- C22H34O4 (P-1): r2SCAN+rVV10 electrons per atom (filled shells, C 2p) 2.9, band centre from the valence band top (filled shells, C 2p) -4.58 eV, electrons per atom (filled shells, H 1s) 0.7, band centre from the valence band top (filled shells, H 1s) -5.07 eV, electrons per atom (filled shells, O 2p) 4.6, band centre from the valence band top (filled shells, O 2p) -3.43 eV
- Y2FeAlO6 (P21/c): r2SCAN+U shifted to the HSE06 gap refractive index at 589 nm (nearly perpendicular to the ab plane) 2.05, refractive index at 589 nm (at 23° from a) 2.08, refractive index at 589 nm (at 22° from b) 2.08